Simulation summary

crystal, symmetry, case, theory, result
orthorhombic IrNi₅Cu₂Al₈, Cmmm, -2.4% uniaxial strain along [100], DFT (PBEsol), longest Ni bond length in the first coordination shell 2.523 angstrom; strain averaged over the two transverse directions 0.987 %
orthorhombic Ni₂AuSn, Cmcm, +1.2% biaxial strain in the (001) plane, DFT (PBEsol), longest Ni bond length in the first coordination shell 2.796 angstrom; (001) out-of-plane strain -1.208 %